Calculated properties

Ba4TeSeS2 (space group P2/m, No. 10); r2SCAN meta-GGA; r2SCAN band gap before spin-orbit correction: 2.10 eV
SrCaNBr (space group R3m); r2SCAN meta-GGA; r2SCAN band gap before spin-orbit correction: 2.52 eV
Ca6AsN2I3 (space group C2/m, No. 12); r2SCAN meta-GGA; r2SCAN band gap before spin-orbit correction: 2.34 eV
indium phosphite (space group P6_3/m, No. 176); r2SCAN meta-GGA; r2SCAN band gap before spin-orbit correction: 5.45 eV